First-principles data

scalar-relativistic r2SCAN predicts that the O–Pd pair (neutral atoms, isolated) (unrestricted formalism, lowest electronic state obtained) has a ⟨S²⟩ at 1.1 Å of 2.01, a ⟨S²⟩ at 1.2 Å of 2.01, a ⟨S²⟩ at 1.3 Å of 2.01, a ⟨S²⟩ at 1.4 Å of 2.01, a ⟨S²⟩ at 1.5 Å of 2.01 and a ⟨S²⟩ at 1.6 Å of 2.01.
scalar-relativistic r2SCAN gives the Zn–Te pair (neutral atoms, isolated) (unrestricted formalism, lowest electronic state obtained) a ⟨S²⟩ at 0.3 Å of 0.00, a ⟨S²⟩ at 0.35 Å of 2.00, a ⟨S²⟩ at 0.4 Å of 1.00, a ⟨S²⟩ at 0.45 Å of 1.02, a ⟨S²⟩ at 0.5 Å of 2.01 and a ⟨S²⟩ at 0.6 Å of 2.01.
scalar-relativistic r2SCAN gives the Kr–Ru pair (neutral atoms, isolated) (unrestricted formalism, lowest electronic state obtained) a ⟨S²⟩ at 0.3 Å of 1.00, a ⟨S²⟩ at 0.4 Å of 2.00, a ⟨S²⟩ at 0.45 Å of 0.00, a ⟨S²⟩ at 0.5 Å of 0.00, a ⟨S²⟩ at 0.6 Å of 0.00 and a ⟨S²⟩ at 0.7 Å of 0.00.
scalar-relativistic r2SCAN gives the Si–La pair (neutral atoms, isolated) (unrestricted formalism, lowest electronic state obtained) a ⟨S²⟩ at 0.25 Å of 4.75, a ⟨S²⟩ at 0.3 Å of 4.75, a ⟨S²⟩ at 0.35 Å of 0.77, a ⟨S²⟩ at 0.4 Å of 0.76, a ⟨S²⟩ at 0.45 Å of 3.76 and a ⟨S²⟩ at 0.5 Å of 3.76.
scalar-relativistic r2SCAN gives the O–K pair (neutral atoms, isolated) (unrestricted formalism, lowest electronic state obtained) a ⟨S²⟩ at 0.1 Å of 3.75, a ⟨S²⟩ at 0.125 Å of 3.75, a ⟨S²⟩ at 0.15 Å of 3.75, a ⟨S²⟩ at 0.2 Å of 3.75, a ⟨S²⟩ at 0.25 Å of 3.75 and a ⟨S²⟩ at 0.3 Å of 3.75.
scalar-relativistic r2SCAN gives the Al–Sr pair (neutral atoms, isolated) (unrestricted formalism, lowest electronic state obtained) a ⟨S²⟩ at 1.1 Å of 3.81, a ⟨S²⟩ at 1.2 Å of 0.80, a ⟨S²⟩ at 1.3 Å of 0.78, a ⟨S²⟩ at 1.4 Å of 0.78, a ⟨S²⟩ at 1.5 Å of 0.78 and a ⟨S²⟩ at 1.6 Å of 0.78.
scalar-relativistic r2SCAN gives an isolated pair of neutral B and Ne atoms (lowest electronic state found, spin-unrestricted) a ⟨S²⟩ at 0.6 Å of 0.75, a ⟨S²⟩ at 0.7 Å of 0.75, a ⟨S²⟩ at 0.8 Å of 0.76, a ⟨S²⟩ at 0.9 Å of 0.76, a ⟨S²⟩ at 1 Å of 0.76 and a ⟨S²⟩ at 1.1 Å of 0.76.
scalar-relativistic r2SCAN gives the Ca–Nb pair (neutral atoms, isolated) (unrestricted formalism, lowest electronic state obtained) a ⟨S²⟩ at 0.25 Å of 3.85, a ⟨S²⟩ at 0.3 Å of 8.75, a ⟨S²⟩ at 0.35 Å of 3.82, a ⟨S²⟩ at 0.4 Å of 3.76, a ⟨S²⟩ at 0.45 Å of 3.76 and a ⟨S²⟩ at 0.5 Å of 0.78.